- orthorhombic AgS$_3$Ta in Cmcm, no. 63, $\mathrm{Au_{Ag}}$, on 1 of 6 sublattice sites: r2SCAN (remark: doubtful: the average over energy may be far from the value at the Fermi level itself, and can even change the other way) average DOS within approximately ±0.4 eV of the Fermi level 0.037 states/eV per atom